We ran r2SCAN+rVV10 on the reaction [C8H17O3P]H* + MoO2Cl2 → [C8H17O3P]MoO2Cl* + HCl at a full inhibitor layer of octylphosphonic acid (bound by OctPO3H2 + NH2* → PC8H18O3* + NH3; 4.3 per nm²), less one molecule per cell, on amorphous Si3N4 with 4.3 NH2 and 4.3 NH per nm² (1.16 nm² cell) (remark: an unconfirmed saddle; one patch of a glass that a learned potential made; the reference layer relaxed to a lower form; the slab has a lower form) and found that its reacting H-Cl distance at the transition state is 1.40 Å, its reacting Mo-O distance at the transition state is 2.19 Å, its reacting O-H distance at the transition state is 1.41 Å and its reacting Mo-Cl distance at the transition state is 3.05 Å.
We ran r2SCAN+rVV10 on the reaction O-H* + ZrCl4 → O-ZrCl3* + HCl at a full inhibitor layer of aniline (bound by aniline + OH* → C6H6N* + H2O; 4.2 per nm²), less one molecule per cell, on amorphous HfO2 with 6.7 OH per nm² (1.19 nm² cell) (remark: one patch of a glass that a learned potential made) and found that its reacting H-Cl distance at the transition state is 1.34 Å, its reacting Zr-O distance at the transition state (shorter of two) is 2.00 Å, its reacting Zr-O distance at the transition state (longer of two) is 2.10 Å, its reacting O-H distance at the transition state is 1.80 Å and its reacting Zr-Cl distance at the transition state is 2.74 Å.
When the reaction O-H* + MoCl5 → O-MoCl4* + HCl at a full inhibitor layer of benzoic acid (bound by PhCOOH + OH* → C7H5O2* + H2O; 3.4 per nm²), less one molecule per cell, on amorphous SiO2 with 4.1×10¹⁴ OH/cm² (1.45 nm² supercell) is calculated with r2SCAN+rVV10 (remark: one patch of a glass that a learned potential made; the slab has a lower form), the reacting H-Cl distance at the transition state is 1.37 Å, the reacting Mo-O distance at the transition state is 2.02 Å, the reacting O-H distance at the transition state is 1.55 Å and the reacting Mo-Cl distance at the transition state is 2.61 Å.
We ran r2SCAN+rVV10 on the reaction O-H* + MoCl5 → O-MoCl4* + HCl at a full inhibitor layer of trimethoxy(propyl)silane (bound by Si(nPr)(OMe)3 + H* → SiC5H13O2* + CH4O; 2.3 per nm²), less one molecule per cell, on hydroxylated m-ZrO2(-111) with 4.5 bridging OH/nm² (1.33 nm² supercell) (remark: other bonds change too) and found that its reacting H-Cl distance at the transition state is 1.71 Å, its reacting Mo-O distance at the transition state is 1.72 Å, its reacting O-H distance at the transition state is 1.09 Å and its reacting Mo-Cl distance at the transition state is 3.37 Å.
We ran r2SCAN+rVV10 on the reaction O-H* + TiCl4 → O-TiCl3* + HCl at a full inhibitor layer of (dimethylamino)trimethylsilane (bound by SiMe3(NMe2) + H* → SiC3H9* + C2H7N; 3.4 per nm²), less one molecule per cell, on amorphous TiO2 with 4.1×10¹⁴ OH/cm² (1.46 nm² supercell) (remark: one patch of a glass that a learned potential made) and found that its reacting H-Cl distance at the transition state is 1.51 Å, its reacting Ti-O distance at the transition state is 2.20 Å, its reacting O-H distance at the transition state is 1.24 Å and its reacting Ti-Cl distance at the transition state is 2.86 Å.